cubic Rh6Fe2B (Fm-3m) by PBEsol -> length of lattice vector a 7.731 angstrom
Sr2MnRh4Sb3 (P-4m2) by r2SCAN (remark: not the ground state) -> length of lattice vector a 4.392 angstrom, cell length c 11.02 angstrom
tetragonal Cu2PtFe (I-4m2), Zn incorporated on the Pt sublattice (Zn_Pt), 1 in 8 by r2SCAN -> length of lattice vector a 3.720 angstrom, cell length c 7.346 angstrom, average of the 12 shortest interatomic distances from the doping site 2.592 angstrom, atomic volume change ΔΩ/Ω_0 -0.630 %
hexagonal AuTi4N3 (P63/mmc), B incorporated on the N sublattice (B_N) (site 2 of 2), 5.56% B by r2SCAN -> length of lattice vector a 3.010 angstrom, cell length c 23.38 angstrom, average of the 6 shortest interatomic distances from the doping site 2.131 angstrom, atomic volume change ΔΩ/Ω_0 0.704 %